{"formula": "CsAcTiS4", "sg": "P2_1/m, monoclinic", "xc": "r²SCAN+rVV10 shifted to the HSE06 gap", "refractive index n for 589 nm light polarised normal to (001)": 2.25, "refractive index nb at 589 nm": 2.30, "refractive index na at 589 nm": 2.38}
{"formula": "ordered Hf0.25Zr0.75Sb", "sg": "P3m1, trigonal", "xc": "DFT (r2SCAN)", "shortest Hf–Sb distance [Å]": 2.85, "shortest Zr–Sb distance [Å]": 2.87}
{"formula": "C28H36N2O4S2", "sg": "P-1, triclinic", "xc": "r²SCAN+rVV10 shifted to the HSE06 gap", "static refractive index n(0)": 1.82, "electronic part of the relative permittivity (εel)": 3.31, "optical constant n at 589 nm": 1.92, "zero-frequency electronic birefringence Δn(0)": 0.400, "double refraction for 589 nm light": 0.558, "Abbe value": 7.9}
{"formula": "V6Mo5As", "sg": "Immm, orthorhombic", "xc": "DFT (r2SCAN)", "ρλ along the worst axis [×10⁻¹⁶ Ω m²]": 20.5}
{"formula": "NH4VO(PO4)·H2O", "sg": "P2_1, monoclinic", "xc": "r²SCAN+U+rVV10", "2p orbital population per N atom (occupied states)": 4.2, "occupied N 2p band center relative to the valence band maximum [eV]": -7.61, "1s orbital population per H atom (occupied states)": 0.4, "occupied H 1s band center relative to the valence band maximum [eV]": -8.04, "3d orbital population per V atom (occupied states)": 3.0, "occupied V 3d band center relative to the valence band maximum [eV]": -3.25}
{"formula": "Mg2Zn3Ge", "sg": "R-3m", "xc": "DFT (r2SCAN)", "cell volume per atom [Å3/atom]": 17}
{"formula": "Rh2Ir3S8", "sg": "C2/m, monoclinic", "xc": "DFT (r2SCAN)", "rhodium electric field gradient (Vzz) [×10²¹ V/m²]": 5.89, "EFG asymmetry (Rh)": 0.27}
{"formula": "TlCoOsO6", "sg": "P312, trigonal", "xc": "r²SCAN+U", "calculated electronic band gap Eg with SOC included [eV]": 0.00}
{"formula": "Sr2GdIrO6", "sg": "P21/c", "xc": "DFT (r2SCAN)", "magnitude of the Gd quadrupole coupling constant [MHz]": 51.5, "maximum gadolinium nuclear quadrupole resonance (NQR) frequency [MHz]": 28.9}
{"formula": "TlGeICl2", "sg": "Cm, monoclinic", "xc": "r²SCAN+rVV10", "effective mass of electrons [m₀]": 0.15}
{"formula": "V4Cr2Al3C3", "sg": "C2/c, monoclinic", "xc": "DFT (r2SCAN)", "elastic constant C44 [GPa]": 150, "elastic constant C55 [GPa]": 151, "elastic constant C66 [GPa]": 142, "elastic constant C15 [GPa]": -1.4, "elastic constant C25 [GPa]": 0.8, "elastic constant C35 [GPa]": 0.3}
{"formula": "CaIrAl2", "sg": "Cmcm, orthorhombic", "xc": "DFT (r2SCAN)", "imaginary part of the interband dielectric function at 0.5 eV": 47, "imaginary part of the interband dielectric function at 0.75 eV": 34, "imaginary part of the interband dielectric function at 1 eV": 23, "imaginary part of the interband dielectric function at 1.25 eV": 21, "imaginary part of the interband dielectric function at 1.5 eV": 20, "imaginary part of the interband dielectric function at 2 eV": 8.6}
{"formula": "Sr2AgAuBi2", "sg": "P3m1, trigonal", "xc": "hybrid DFT (HSE06)", "calculated band-gap energy [eV]": 0.0}
{"formula": "UHCl2", "sg": "P6_3/mmc, hexagonal", "xc": "r²SCAN+rVV10 shifted to the HSE06 gap", "calculated absorption onset relative to the band gap [eV]": 0.16, "direct absorption edge (α = 10 μm⁻¹) [eV]": 2.93, "direct optical absorption coefficient α at λ = 589 nm [per μm]": 0.00, "ideal solar cell efficiency for a 0.5 μm thick absorber with direct absorption only [%]": 7.9}
{"formula": "Pd2ZnIn", "sg": "Fm-3m", "xc": "DFT (r2SCAN)", "shortest Pd–In distance [Å]": 2.73, "shortest Pd–Zn distance [Å]": 2.73}
{"formula": "ZnFeSnO4", "sg": "P4_122, tetragonal", "xc": "r²SCAN+U", "average Bader charge of Zn [e]": 1.34, "average Bader charge of Fe [e]": 1.44, "average Bader charge of Sn [e]": 2.52, "average Bader charge of O [e]": -1.33}